Simulation summary

## bare (110) face of RuAl, surface Ru atom (bonded to 6 Al and 4 Ru, and to 2 Cl of the adsorbate; 0.2 Å above the adsorbate-free surface's top heavy atom) beside reacted SiCl4 (split into Cl2Si (on Ru) and 2 × Cl (on Al and Ru)), at a coverage of 1.00/nm²
RPBE ΔSCF on r²SCAN+rVV10 geometries results
remark: its lab check passed, but had no case like this; its calibration, in a metal, may not carry over; other products may be lower
Ru 3d5/2 binding energy (referenced to the Fermi level, calibrated to one measured line): 278.89 eV

## Ru(0001), with a quarter layer of O in hcp hollows (2×2), surface Ru atom (bonded to O and 9 Ru, and to C of the adsorbate; 1.1 Å below the adsorbate-free surface's top heavy atom; one of 2 alike) beside intact adsorbed CH2, coverage 0.99 per nm²
PBEsol ΔSCF on r²SCAN+rVV10 geometries results
Ru 3d5/2 binding energy (referenced to the Fermi level, calibrated to one measured line): 280.12 eV
binding energy offset of the ruthenium 3d5/2 photoemission peak from the substrate's own peak: 0.12 eV